LDA predicts that YVOSe2 (C2/m) (at 10 GPa) has a N(E) within ~0.2 eV of EF of 0.792 states/eV per atom, a degree of spin polarisation around EF of 88.33 % and a maximum local spin moment of 1.717 μB.

r2SCAN+SOC predicts that WRu3Si4 (R3) has a N(E) within ~0.2 eV of EF of 0.521 states/eV per atom.

optB88-vdW gives Sr2IrPtN2 (Pmmm) a N(E) within ~0.2 eV of EF of 0.296 states/eV per atom.

PBEsol+SOC predicts that IrNiCu (I4mm) (on the lattice of CoNiCu) has a N(E) within ~0.2 eV of EF of 1.140 states/eV per atom.

LAK predicts that LaMo2Si2C (P4/mmm) has a N(E) within ~0.2 eV of EF of 0.400 states/eV per atom.

LDA predicts that HfNbSe2Te2 (P-3m1) (lattice parameters set to HfTiSe2Te2 values) has a N(E) within ~0.2 eV of EF of 0.618 states/eV per atom.

optB88-vdW predicts that Ca4TeSI2 (P2/m) has a N(E) within ~0.2 eV of EF of 0.538 states/eV per atom.

r²SCAN gives L12 ScRh3 (lattice parameters set to TaRh3 values) a N(E) within ~0.2 eV of EF of 0.782 states/eV per atom and an average electron speed at the Fermi level of 4.505 10⁵ m/s.

TM predicts that zirconium monosulfide (ZrS) (P4/nmm) (-0.8% isotropic strain within the (110) plane) has a N(E) within ~0.2 eV of EF of 0.661 states/eV per atom, a strain energy of 2.395 meV atom⁻¹ and an average in-plane stress (tensile positive) of -2.769 GPa.

HSE06 gives HfGa7 (Fm-3m) a N(E) within ~0.2 eV of EF of 0.435 states/eV per atom.

TPSS predicts that TiNbMo4 (F-43m) has a N(E) within ~0.2 eV of EF of 0.815 states/eV per atom.

LDA predicts that ZrSn2Se6 (C2/m) has a N(E) within ~0.2 eV of EF of 0.209 states/eV per atom.